Simulation summary

| formula | space group | case | functional | remark | ²⁹Si Fermi contact term [MHz] | ²⁹Si dipolar hyperfine coupling T (A∥ = a_iso + 2T) [MHz] |
|---|---|---|---|---|---|---|
| elemental silicon-I | - | carbon interstitial, charge -1, spin 1/2, about Cs symmetry, nucleus: Si with 4 Si at 2.32 to 2.36 Å, 3.68 Å from the atom with the most spin, mean of 2 alike | DD-PBE0 on HSE06 geometries | the isotropic part lacks core polarization | -19.3 | -2.46 |
| 3C-SiC | F-43m | O on C's site next to a vacancy of Si, 3C polytype, charge +1, spin 3/2, about C3v symmetry, nucleus: Si with 4 C at 1.88 to 1.89 Å, 4.61 Å from the atom with the most spin, mean of 6 alike | DD-PBE0 on HSE06 geometries | a state with opposed spins is lower; not HSE06's ground state; the isotropic part lacks core polarization | -2.20 | -0.45 |